DFT results

With HSE06, we obtain for Ca4Zn2N2BiSb (space group P4/mmm, #123) (+1.5% shear strain between [001] and [110]) a computed band gap of 0.0 eV.
With SCAN0, we obtain for LaLuAl2O6 (space group P4/mmm) (at 6 GPa) a computed band gap of 5.8 eV.
Calculations on Ta7Co (space group Im-3m, #229) with optB86b-vdW yield a computed band gap of 0.0 eV.
With WC, we obtain for Al2NP (space group R3m, #160) (at 6 GPa) a computed band gap of 0.0 eV.
With r²SCAN, we obtain for MnFe2Si (space group Pm-3m) (remark: not the ground state) a computed band gap of 0.0 eV.
With AM05, we obtain for D1a WNi4 (-1.5% biaxial strain in the (110) plane) a computed band gap of 0.0 eV.
Calculations on InAl4N2P3 (space group R3m, #160) (+1% biaxial strain in the (0001) plane) with r2SCAN+rVV10 yield a computed band gap of 0.2 eV.
Measurements on U3Si (phase not stated) find a band gap of 0 eV (metallic, no gap). With HSE06, we obtain for U3Si (space group Pm-3m, #221) a computed band gap of 0.0 eV.
Calculations on LiHTe (space group Pmc21) with HSE06@PBE yield a computed band gap of 2.7 eV.
With SOGGA11-X, we obtain for TlCrF6 (space group R-3) (+1.5% biaxial strain in the (0001) plane) a computed band gap of 6.1 eV.
With HSE06, we obtain for Rb2Au2SeS5 (space group C2, #5) (on the lattice of K2Au2SeS5) a computed band gap of 2.7 eV.
Calculations on Tl4CdHgSi2Te8 (space group P-42m, #111) with evGW0@r2SCAN yield a computed band gap of 1.4 eV.
With HSEsol, we obtain for YGaO3 (space group R3c, #161) a computed band gap of 5.8 eV.
Calculations on In4AlP4As (space group R3m, #160) (+1% biaxial strain in the (11-20) plane) with HSE06 yield a computed band gap of 1.2 eV.
With revPBE0, we obtain for PS3F (space group Pc) (+3.6% biaxial strain in the (100) plane) a computed band gap of 4.2 eV.
With GGA-PBEsol, we obtain for Y3Pd2Al (space group P4/mmm, #123) a computed band gap of 0.0 eV.